Computed values

We ran DFT (r2SCAN) on FeSc4Cl5 (space group No. 134) and found that its Fe–Sc nearest-neighbor distance is 2.42 angstrom and its Sc–Cl nearest-neighbor distance is 2.57 angstrom.
When Mg4NiBi2 (space group No. 140) is calculated with DFT (r2SCAN), the plasma frequency ωp is 3.35 eV, the square root of the mean-square Fermi velocity is 4.58 ×10⁵ m/s, the interconnect figure of merit ρλ is 23.2 ×10⁻¹⁶ Ω m², the ωp,min is 3.22 eV, the ħω_p (max) is 3.41 eV and the ρ × λ (best axis) is 22.5 ×10⁻¹⁶ Ω m².
We ran r2SCAN+rVV10 on Au3Sn2Bi2 (space group No. 12) and found that its number of electrons in occupied 5d states per Au atom is 9.6, its occupied Au 5d band center relative to the Fermi level is -5.16 eV, its number of electrons in occupied 5s states per Sn atom is 1.7, its occupied Sn 5s band center relative to the Fermi level is -7.15 eV, its number of electrons in occupied 5p states per Sn atom is 2.6 and its occupied Sn 5p band center relative to the Fermi level is -3.37 eV.
When τ-Ta2Ni21B6 is calculated with DFT (r2SCAN), the color coordinate L* is 80, the colour parameter a* is -1, the b* is 5 and the C* is 5.
When Ba2EuTaO6 (space group R-3) is calculated with DFT (r2SCAN), the density-of-states mass of conduction electrons is 4.3 m_0, the Nc at 300 K is 2.3e+20 per cm³, the energy distance to the next-lowest conduction band with the same spin orientation is 3.21 eV, the energy separation to the opposite-spin conduction band minimum is 3.05 eV, the hole effective mass is 2.7 m_0 and the hole density-of-states effective mass is 3.4 m_0.
We ran DFT (r2SCAN) on SrAu3Ge2 (space group No. 12) and found that its D(EF) with spin-orbit interaction is 0.37 per eV per atom.
We ran DFT (r2SCAN) on Y6MgPd2 (space group No. 71) and found that its ⟨q_Bader⟩(Y) is 1.01 e, its ⟨q_Bader⟩(Mg) is -1.42 e and its ⟨q_Bader⟩(Pd) is -2.33 e.
We ran DFT (r2SCAN) on PuB2C (space group No. 166) and found that its electronic density of states at the Fermi level N(EF) is 0.63 per eV per atom.
We ran DFT (r2SCAN) on Co16Ni13 (space group No. 217) and found that its slope of ln(magnetic moment) vs. ln(volume) is 0.61 and its modulus of hydrostatic compression is 209 GPa.
We ran DFT (r2SCAN) on Ca3Ag2Au (space group No. 123) and found that its reflectance at 450 nm is 50 %, its reflectance at 550 nm is 58 %, its reflectance at 633 nm is 65 % and its reflectance at 650 nm is 64 %.
We ran DFT (r2SCAN) on Rh4IrGa5 (space group No. 123) and found that its plasma frequency ωp is 4.75 eV, its square root of the mean-square Fermi velocity is 6.22 ×10⁵ m/s, its interconnect figure of merit ρλ is 16.2 ×10⁻¹⁶ Ω m², its ωp,min is 4.47 eV, its ħω_p (max) is 4.89 eV and its ρ × λ (best axis) is 15.1 ×10⁻¹⁶ Ω m².
We ran DFT (r2SCAN) on Be2Cm2GeO7 (space group No. 113) and found that its magnitude of the Cm spin magnetic moment with spin-orbit coupling is 6.24 μB.
We ran r2SCAN+U+rVV10 on Rb2VCl4F2 (space group C2/m) and found that its ⟨q_Bader⟩(Rb) is 0.88 e, its ⟨q_Bader⟩(V) is 2.14 e, its ⟨q_Bader⟩(Cl) is -0.65 e and its ⟨q_Bader⟩(F) is -0.65 e.
When NaBe2AsH2 (space group P21/m) is calculated with r2SCAN+SOC, the spin-orbit-induced spin splitting in the valence band is 0.00 meV, the linear spin-splitting coefficient for holes is 0.00 eV Å, the energy separation of the spin-split conduction bands is 0.00 meV and the linear spin-splitting coefficient of the conduction band is 0.00 eV Å.
When Pb3Po2I2 (space group C2/m) is calculated with r2SCAN+rVV10, the atomic volume is 40 A^3/atom.
When Na3La2NpSe6 (space group No. 12) is calculated with r2SCAN+rVV10, the number of electrons in occupied 5d states per La atom is 1.8, the number of electrons in occupied 4f states per La atom is 0.2, the occupied La 4f band centre relative to the VBM is -1.78 eV, the number of electrons in occupied 6d states per Np atom is 1.9, the number of electrons in occupied 5f states per Np atom is 4.2 and the occupied Np 5f band centre relative to the VBM is -0.28 eV.
When ordered Pd3In0.5Al0.5 (space group No. 123) is calculated with DFT (r2SCAN), the Pd 4d partial density of states at the Fermi level per eV per Pd atom is 0.77, the In 5s partial density of states at the Fermi level per eV per In atom is 0.19, the In 5p partial density of states at the Fermi level per eV per In atom is 0.15 and the Al 3p partial density of states at the Fermi level per eV per Al atom is 0.14.
When PuOCl (space group P4/nmm) is calculated with r2SCAN+U, the μ_0M_s is 1.05 T.
We ran r2SCAN+rVV10 on Li2PuI6 (space group No. 162) and found that its density-of-states mass of conduction electrons is 7.7 m_0, its Nc at 300 K is 5.4e+20 per cm³, its energy distance to the next-lowest conduction band with the same spin orientation is 0.18 eV, its hole effective mass is 3.7 m_0, its hole density-of-states effective mass is 3.6 m_0 and its NV (300 K) is 1.7e+20 per cm³.
We ran DFT (r2SCAN) on Sc2PtAlS (space group No. 129) and found that its plasma frequency ωp is 4.01 eV, its square root of the mean-square Fermi velocity is 4.71 ×10⁵ m/s, its interconnect figure of merit ρλ is 15.4 ×10⁻¹⁶ Ω m², its ωp,min is 1.83 eV, its ħω_p (max) is 4.74 eV and its ρ × λ (best axis) is 11.2 ×10⁻¹⁶ Ω m².
When C12H11Cl2N5O2 (space group P-1) is calculated with r2SCAN+rVV10, the atomic volume is 11 A^3/atom.
We ran DFT (r2SCAN) on KCoCdH6 (space group No. 149) and found that its Eg (r2SCAN, no SOC) is 2.24 eV.
When Sc8Ni2In (space group No. 12) is calculated with DFT (r2SCAN), the ΔEf is -0.2 eV atom⁻¹.
We ran DFT (r2SCAN) on Sr3CaCu2O6 (space group No. 8) and found that its mean-field transition temperature TMF is 470 K, its Curie–Weiss temperature is -353 K, its magnon bandwidth W is 494 meV and its maximum spin-wave velocity is 280 km s⁻¹.